Within rev-vdW-DF2, the surface step H2* + F* → HF* + H* on an Rh(111) slab carrying 11.9 preadsorbed F atoms per nm² (supercell area of 1.01 nm²) (remark: this method missed its lab check on clean surfaces' barriers) is found to have a ΔE‡ from the separately adsorbed reactants of 0.24 eV.
NH3* + F* → NH2* + HF* on Ru(0001) predosed to 11.8 F per nm² (supercell area of 1.02 nm²) was studied in r2SCAN+rVV10//rev-vdW-DF2 (remark: the same calculation in rev-vdW-DF2 missed its lab check on clean surfaces' barriers), where its ΔE‡ from the separately adsorbed reactants equals 1.53 eV.